DFT results

According to PBE0-D3(BJ), gaseous SiHCl3 has a Si–Cl distance of 2.03 Å and a Si–H distance of 1.47 Å.
According to ωB97X-D3(BJ), the gas-phase reaction SiCl(CH3)3 + Si(O)(OSiH3)2 → Si(CH3)3(OSiCl(OSiH3)2) (second reactant: a molecular model of a silanone, which is an Si=O; surface modeled: silica) has a d(Si–Cl) of the broken bond in the product of 3.80 Å, a MBO(Si···Cl) for the cleaved bond in the product of 0.00, an interatomic distance R(Si-O) of the newly created bond in the product of 1.67 Å, a Mayer bond order of the new Si-O bond in the product of 1.01, an interatomic distance R(Si-Cl) of the newly created bond in the product of 2.06 Å and a Mayer bond order of the new Si-Cl bond in the product of 1.12.